compound; space group; functional; remark; result
YRhPtSi2 (yttrium rhodium platinum silicide); No. 119; r²SCAN; -; "number of electrons in occupied 4d states per Y atom 2.1; DOS-weighted average of E − EF over occupied Y 4d states -3.05 eV; number of electrons in occupied 4d states per Rh atom 8.4; DOS-weighted average of E − EF over occupied Rh 4d states -3.39 eV; number of electrons in occupied 5d states per Pt atom 8.9; DOS-weighted average of E − EF over occupied Pt 5d states -4.78 eV"
intermetallic Hf2PdAu6; No. 12; r²SCAN; -; "Bader volume averaged over Hf sites 12.7 Å^3; Bader volume averaged over Pd sites 16.9 Å^3; Bader volume averaged over Au sites 19.6 Å^3"
BaSrCu3AmO6; No. 99; HSE06; -; calculated Eg^dir 2.05 eV
ilmenite-type MnVO3; No. 2; r²SCAN+U; -; E_form -2.33 eV/atom
C16H12F2N2O; No. 2; r²SCAN+rVV10 shifted to the HSE06 gap; -; "n(0) 1.83; high-frequency dielectric constant 3.33; n(589 nm) 1.90; long-wavelength birefringence 0.277; Δn(589 nm) 0.353; Vd 12"
NaP4N7; No. 15; r²SCAN; -; "B/G 1.38; speed of longitudinal sound waves 8.59 km/s; transverse sound velocity 5.22 km/s; Debye velocity 5.76 km/s; Debye temp. 772 K; minimum lattice contribution to the thermal conductivity 2.1 W m⁻¹ K⁻¹"
C12H16Fe2N4O2S2; No. 9; r²SCAN+rVV10; -; "Bader volume averaged over N sites 18.1 Å^3; Bader volume averaged over H sites 6.5 Å^3; Bader volume averaged over Fe sites 9.6 Å^3; Bader volume averaged over C sites 10.1 Å^3; Bader volume averaged over O sites 19.8 Å^3; Bader volume averaged over S sites 23.3 Å^3"
HfVSe4; C2/m; r²SCAN+rVV10; -; "mean net atomic charge of Hf from Bader analysis 2.02 e; mean net atomic charge of V from Bader analysis 1.43 e; mean net atomic charge of Se from Bader analysis -0.86 e"
intermetallic Hf2RhCu3; No. 99; r²SCAN; -; resistivity × MFP, worst axis 164 ×10⁻¹⁶ Ω m²
C16H20N2O; No. 5; r²SCAN+rVV10; -; "energy above hull (E_hull) 127 meV/atom; cohesive energy of the solid 4.81 eV/atom; density 1.22 g/cm3"
PtInF6 (platinum indium fluoride); No. 12; r²SCAN+rVV10; -; μ_Pt 0.56 μ_B
intermetallic MgAgSn; No. 216; r²SCAN; metallic, and in good metals electrons carry most of the heat; "Wiedemann–Franz electronic thermal conductivity at 300 K 95 W m⁻¹ K⁻¹; B/G 2.58; speed of longitudinal sound waves 4.00 km/s; transverse sound velocity 2.02 km/s; Debye velocity 2.26 km/s; Debye temp. 238 K; minimum lattice contribution to the thermal conductivity 0.56 W m⁻¹ K⁻¹"
LaRhAl6; P4/mmm; r²SCAN; -; "reflectance (λ = 450 nm) 54 %; reflectance (λ = 550 nm) 55 %; reflectance (λ = 633 nm) 57 %; reflectance (λ = 650 nm) 57 %"
MgCuGa; Imma; r²SCAN; -; electronic DOS at the Fermi energy 0.25 per eV per atom
C16H10FNOS; No. 2; r²SCAN+rVV10; -; electron effective mass 3.30 m0
RuIrP (ruthenium iridium phosphide); No. 216; r²SCAN; -; "L* 74; CIELAB a* (+ red, − green) 15; CIELAB b* 5; CIELAB chroma C* 15"